Within MACE-MPA-0 (machine-learned potential), the point defect Ga_Y^× in Ga7PdY2 (space group P-4m2, tetragonal) (30-atom supercell, elemental reference states) (remark: doubtful: the cell's symmetry or starting geometry may have kept it from a lower structure) is found to have a formation enthalpy of 2.46 eV.
A neutral Ir-on-Al antisite in Hf3IrAu2Al3 (space group P31m) (27-atom cell, from the pure elements) was studied in r²SCAN+SOC (remark: doubtful: it includes the strain energy of another functional's geometry), where its formation enthalpy equals 1.07 eV.
The point defect Va_Pd^× in antiperovskite PdCo3N (40-atom supercell, elemental reference states) was studied in DFT-HSE06 (remark: doubtful: it includes the strain energy of another functional's geometry), where its formation enthalpy equals 1.05 eV.
A neutral Sc interstitial in ScCu6O8 (space group Fm-3m) (30-atom cell, from the pure elements) was studied in MACE-MPA-0 (machine-learned potential), where its formation enthalpy equals -3.59 eV.
Within DFT-r2SCAN, the point defect Cu_i^× in Ra2NaO6At (space group Fm-3m, cubic) (30-atom supercell, elemental reference states) is found to have a formation enthalpy of 2.82 eV.
The point defect Sc_Sb^× in CoSc4Sb (space group C2/c, monoclinic) (24-atom supercell, elemental reference states) was studied in PET-OMAD-S (machine-learned potential), where its formation enthalpy equals 3.06 eV.
A neutral Al vacancy in PuAl3 (space group Pm-3m) (32-atom cell, Pu-rich) was studied in DFT-PBEsol (remark: not the ground state), where its formation enthalpy equals 1.50 eV.
Within optB88-vdW, a neutral Ir-on-Au antisite in V6IrAu (space group Pm-3) (32-atom cell, from the pure elements) (remark: doubtful: it includes the strain energy of another functional's geometry) is found to have a formation enthalpy of -1.91 eV.
The point defect Va_Sc^× (site 3 of 3) in Sc3PTe (space group P-1, triclinic) (30-atom supercell, elemental reference states) was studied in r²SCAN+D3(BJ), where its formation enthalpy equals 1.50 eV.
Within DFT (LDA), a neutral In vacancy in a sheet of InSe2 (24-atom cell, In-rich) (remark: doubtful: it includes the strain energy of another functional's geometry) is found to have a formation enthalpy of 3.45 eV.
The point defect Va_Hf^× in Hf2GeAs3 (space group P-4m2, tetragonal) (24-atom supercell, elemental reference states) was studied in OFR2 (remark: doubtful: it includes the strain energy of another functional's geometry), where its formation enthalpy equals 4.61 eV.
Within MACE-MPA-0 (machine-learned potential), the point defect Va_Co^× (site 11 of 11) in Ni2Pd3Co11 (space group Pm, monoclinic) (32-atom supercell, elemental reference states) is found to have a formation enthalpy of 1.46 eV.
Within DFT-r2SCAN, the point defect Va_Ni^× in Ni2PdIrSi2 (space group P4mm, tetragonal) (24-atom supercell, elemental reference states) is found to have a formation enthalpy of 1.28 eV.
The point defect O_i^× in Al2ZnY3 (space group P4/mmm, tetragonal) (24-atom supercell, elemental reference states) was studied in MACE-MPA-0 (machine-learned potential), where its formation enthalpy equals -4.67 eV.
The point defect H_i^× in double perovskite PtCoLa2O6 (40-atom supercell, elemental reference states) was studied in r²SCAN+rVV10 (remark: doubtful: it includes the strain energy of another functional's geometry), where its formation enthalpy equals 1.18 eV.
The point defect Va_P^× (6-fold site) in V6HfP4 (space group P-6m2, hexagonal) (33-atom supercell, elemental reference states) was studied in r²SCAN+SOC (remark: doubtful: it includes the strain energy of another functional's geometry), where its formation enthalpy equals 3.67 eV.
The point defect Cd_Mg^× in SnCd2MgO4 (space group Amm2, orthorhombic) (32-atom supercell, elemental reference states) was studied in MS1 (remark: doubtful: it includes the strain energy of another functional's geometry), where its formation enthalpy equals 3.68 eV.
A neutral La-on-Sr antisite (next to 1 La, 12 Pt and 3 Sr) in Sr3LaPt8 (space group Cm) (36-atom cell, from the pure elements) was studied in DFT-HSE06 (remark: doubtful: it includes the strain energy of another functional's geometry), where its formation enthalpy equals -0.85 eV.
Within DFT-r2SCAN, the point defect H_i^× in In4Mg4Ba5 (space group P-1, triclinic) (26-atom supercell, elemental reference states) is found to have a formation enthalpy of -0.78 eV.
The point defect Cu_Pd^× (site 2 of 4) in CuPd9Zr2 (space group P4/mmm, tetragonal) (24-atom supercell, elemental reference states) was studied in PET-OMAD-S (machine-learned potential), where its formation enthalpy equals 0.72 eV.
The point defect Va_Si^× (site 8 of 11) in Ge4Si11C (space group Pm, monoclinic) (32-atom supercell, elemental reference states) was studied in r²SCAN+D3(BJ) (remark: doubtful: it includes the strain energy of another functional's geometry), where its formation enthalpy equals 2.96 eV.
Within r²SCAN+rVV10, the point defect Va_Si^× in Fe2CaSiP (space group I4mm, tetragonal) (25-atom supercell, elemental reference states) (remark: doubtful: the cells may be in different spin or electronic states, so their differences needn't come from the stated change) is found to have a formation enthalpy of 1.63 eV.
The point defect Cu_i^× in Cu2O3 (space group Cmmm, orthorhombic) (30-atom cell, Cu-rich growth conditions) was studied in DFT (LDA) (remark: doubtful: it includes the strain energy of another functional's geometry), where its formation enthalpy equals -0.15 eV.
Within DFT-r2SCAN, a neutral Cu vacancy (site 6 of 8) in RuCu8Al3 (space group P3m1) (36-atom cell, from the pure elements) is found to have a formation enthalpy of 0.46 eV.